Simulation summary

* BiTa7O19 (bismuth tantalum oxide) (No. 188), self-localized hole: r²SCAN trapping energy E_trap 0.62 eV, energy level above the valence band maximum 1.83 eV, strain energy of the distorted lattice 1.21 eV, migration barrier 0.35 eV
* SrTaF7 (strontium tantalum fluoride) (No. 11), self-trapped electron polaron: r²SCAN trapping energy E_trap 1.27 eV, depth of the level below the bottom of the conduction band 2.66 eV, strain energy of the distorted lattice 1.39 eV, migration barrier 0.36 eV
* CuAu-ordered GaAs0.5P0.5, self-localized hole: r²SCAN (remark: no self-trapped carrier was found) trapping energy E_trap 0.00 eV
* Cu2Al2TeS3 (No. 5), self-localized hole: r²SCAN (remark: no self-trapped carrier was found) trapping energy E_trap 0.00 eV
* AgCuCdSiTe4 (I-4), self-trapped electron: r2SCAN+rVV10 (remark: no self-trapped carrier was found) trapping energy E_trap 0.00 eV
* chalcopyrite CuGaTe2 (No. 122), self-trapped electron polaron: r2SCAN+rVV10 (remark: no self-trapped carrier was found) trapping energy E_trap 0.00 eV
* PbZrO3 (Pbam), self-trapped hole: r²SCAN trapping energy E_trap 0.29 eV, energy level above the valence band maximum 1.22 eV, strain energy of the distorted lattice 0.93 eV
* YP5 (yttrium phosphide) (No. 11), self-localized hole: r²SCAN (remark: no self-trapped carrier was found) trapping energy E_trap 0.00 eV